Task: estimate the RPBE//rev-vdW-DF2 result for SiHCl<sub>3</sub>(ads) → SiCl<sub>3</sub>(ads) + H(ads) on Mo<sub>3</sub>Si(110) (Si termination, C precoverage 8.9 nm⁻²) (A = 1.35 nm²) (remark: not checked against measurements; the surface itself rearranges; an adsorbed state may be short-lived; may include a further rebuilding of the surface).
Answer: reaction energy (each species adsorbed separately) -1.04 eV

Q: What does DFT-PBEsol give for zb-GaN:Fe with Fe on 4.17% of cation sites (stress-free, Ga<sub>46</sub>Fe<sub>2</sub>N<sub>48</sub> SQS supercell, one configuration) (remark: not checked against measurements)?
A: The energy relative to the wurtzite phase is 10.8 meV per formula unit.

Task: estimate the DFT-HSE06 result for a palladium-on-tin substitution (Pd<sub>Sn</sub>) in rutile tin(IV) oxide [P4<sub>2</sub>/mnm, #136] (charge -1, spin 1/2, about C2h symmetry, nucleus: Sn with 6 O at 1.99 to 2.08 Å, 3.72 Å from the atom with the most spin, mean of 2 alike) (remark: rough, as it's sensitive to the k-mesh; the isotropic part lacks core polarization).
Answer: isotropic ¹¹⁹Sn hyperfine coupling a -55.8 MHz and axial ¹¹⁹Sn hyperfine coupling b (A∥ = a + 2b) -5.39 MHz

Task: estimate the DFT-HSE06 result for a missing Ge atom close to the HfO<sub>2</sub>/Ge(001) heterointerface (Ge region, 4.7 Å from its upper (001) boundary with HfO<sub>2</sub> (interface no. 1), 4 Ge in the site's first coordination shell) (remark: one site in one model; one charge is only metastable; not converged with the cell's size; this method missed its lab check).
Answer: transition level above valence band of amorphous HfO2 (-3/-4) 2.85 eV and transition level below conduction band of amorphous HfO2 (-3/-4) 2.70 eV

Task: estimate the DFT-HSE06 result for an iron-on-silicon substitution (Fe<sub>Si</sub>) in zinc blende carborundum (3C polytype, charge +1, spin 1/2, about D2d symmetry, nucleus: C with 1 Fe at 1.89 Å and 3 Si at 1.91 to 1.92 Å, 1.89 Å from the atom with the most spin, mean of 4 alike) (remark: the ground state is unsure; may be spin-contaminated).
Answer: isotropic ¹³C hyperfine coupling a -43.1 MHz, axial ¹³C hyperfine coupling b (A∥ = a + 2b) -11.3 MHz, net spin on the atom (in its Voronoi cell) -0.151 electrons, net s spin on the atom (in its PAW sphere) -0.009 electrons and net p spin on the atom (in its PAW sphere) -0.092 electrons

Q: What does harmonic transition-state theory on optB88-vdW//rev-vdW-DF2 give for SiH<sub>4</sub>* + F* → SiH<sub>3</sub>* + HF* on Si-terminated Mo<sub>5</sub>Si<sub>3</sub>(110) (remark: the same calculation in rev-vdW-DF2 missed its lab check on barriers; only an estimate, as no saddle converged)?
A: The log10 of the forward rate constant in s⁻¹ (200 °C, per site at unit coverages) is -1.8, the log10 of the forward rate constant in s⁻¹ (300 °C, per site at unit coverages) is 0.8, the log10 of the forward rate constant in s⁻¹ (400 °C, per site at unit coverages) is 2.6 and the log10 of the backward rate constant in s⁻¹ (300 °C, per site at unit coverages) is 6.1.

Task: estimate the DD-PBE0 on HSE06 geometries result for the aluminum–nitrogen complex (Al<sub>Y</sub>–N<sub>O</sub>) in cubic yttrium sesquioxide (charge +2, spin 1/2, on the Y site with 6 O at a mean 2.28 Å, about C1 symmetry, nucleus: Al with 3 O at 1.78 to 1.81 Å and 1 N at 1.92 Å, part of the defect, 1.92 Å from the atom with the most spin) (remark: the sign means little, as η is near 1).
Answer: quadrupole coupling eQVzz/h of ²⁷Al -6.14 MHz

Q: What does harmonic transition-state theory on RPBE//rev-vdW-DF2 give for the reaction Rh(MeCp)(chd)* → Rh(MeCp)* + chd* on Rh(100) (chd: 1,3-cyclohexadiene) (remark: an adsorbed state has a lower form, perhaps behind a barrier; the path may rise further; only an estimate, as no saddle converged; the reactant is unbound in this method, so this means little)?
A: The log10 of the forward rate constant in s⁻¹ (200 °C) is 1.7, the log10 of the forward rate constant in s⁻¹ (300 °C) is 3.6 and the log10 of the forward rate constant in s⁻¹ (400 °C) is 4.9.

Q: What does RPBE//rev-vdW-DF2 give for an adsorbed I atom on the mixed Al–Ir termination of IrAl(110) in the presence of preadsorbed Cl (7.8 atoms nm⁻²) (A = 1.02 nm²) (remark: the same calculation in rev-vdW-DF2 missed its lab check on clean surfaces; the layer rearranges into a higher form than its reference, and a lower one may exist)?
A: The adsorption energy (negative if bound) is -0.49 eV and the change in adsorption energy from the clean surface (positive if weaker) is 1.84 eV.

Task: estimate the ωB97M-V//ωB97X-D3(BJ) result for gaseous NbF4(OiPr) (name: tetrafluoro(isopropoxo)niobium).
Answer: O 2p share of the orbital emptied by vertical ionization 40 %, C 2p share of the orbital emptied by vertical ionization 27 %, H 1s share of the orbital emptied by vertical ionization 19 %, F 2p share of the orbital emptied by vertical ionization 8 % and root-mean-square radius of the orbital emptied by vertical ionization 1.8 Å

Task: estimate the ωB97M-V/SMD//B3LYP-D4 result for the reaction GeH<sub>2</sub>(GeH<sub>3</sub>)-GeH<sub>3</sub> + OH⁻ (Ge-Ge cleavage, aqueous, Ge cluster model) (1 extra explicit H2O, etchant concentration 1 mol/L, direct, adduct-free) (remark: this method missed its lab check; no saddle was found, so a constrained structure stands in for it; with so few waters the separated reactants lie too high, so the etchant seems too reactive).
Answer: electronic energy of the first transition state relative to the separated reactants (Ge-O forms and Ge-Ge breaks) 18.5 kJ/mol

Q: What does DD-RSH-CAM give for P on Se's site in Ge4Se3S [P-1] (an ordered alloy, on the 2i site with 3 Ge neighbours at a mean 2.56 Å) (remark: a charge may not be stable; a further charge may be stable; this method missed its lab check)?
A: The highest stable charge is 1 e and the lowest stable charge is -1 e.

Q: What does r2SCAN ΔSCF on r2SCAN+rVV10 geometries give for a C atom (in C8H17N2Ni; bonded to 3 H and C; 1.1 Å above the adsorbate-free surface's top heavy atom) of the adsorbed product of the step O-H* + Ni(iPr-amd)2 → O-Ni(iPr-amd)* + HiPr-amd (iPr-amd = N,N'-diisopropylacetamidinato) on low-cristobalite SiO<sub>2</sub> (101) facet terminated by single silanols at 4.9/nm² (0.61 nm⁻² coverage) (remark: not checked against measurements; the product may have lower forms)?
A: The core-level C 1s binding-energy shift (relative to C bonded to 4 H in gaseous CH4) is -0.96 eV, the initial-state part of the C 1s shift (relative to C bonded to 4 H in gaseous CH4) is 0.58 eV and the final-state (screening) part of the C 1s shift (relative to C bonded to 4 H in gaseous CH4) is -1.54 eV.

Q: What does PBEsol on HSE06 geometries give for the sulfur–vacancy complex (S<sub>P</sub>–V<sub>Ga</sub>) in GaP (gallium monophosphide) (charge 0, spin 1, about C3v symmetry, nucleus: Ga with 4 P at 2.34 to 2.37 Å, 2.34 Å from the atom with the most spin, mean of 3 alike) (remark: the isotropic part lacks core polarization)?
A: The isotropic ⁶⁹Ga hyperfine coupling a is -13.4 MHz and the axial ⁶⁹Ga hyperfine coupling b (A∥ = a + 2b) is 0.88 MHz.

Task: estimate the DD-PBE0 on HSE06 geometries result for the carbon–titanium complex (C<sub>N</sub>–Ti<sub>Al</sub>) in AlN (aluminium nitride) (charge +1, spin 1/2, about C3v symmetry, nucleus: N with 4 Al at 1.89 to 1.93 Å, 5.04 Å from the atom with the most spin).
Answer: isotropic ¹⁴N hyperfine coupling a 0.28 MHz, axial ¹⁴N hyperfine coupling b (A∥ = a + 2b) 0.32 MHz, quadrupole coupling eQVzz/h of ¹⁴N 0.23 MHz and net spin on the atom (in its Voronoi cell) 0.005 electrons

Q: What does DFT-r2SCAN give for the Cl_O defect in a-In-Ga-Zn-O with a cation ratio of In:Ga:Zn = 1:4:1 (local environment of the original O: Zn–O 1.96 and 1.98 Å, Ga–O 2.02 Å, In–O 2.17 Å) (remark: a learned potential made the glass; not checked against measurements; one site in one model)?
A: The Fermi level, counted upwards from the conduction band minimum, at which the ion takes two electrons and parts into a neutral O vacancy and a distant ion (charge +1) is 0.57 eV.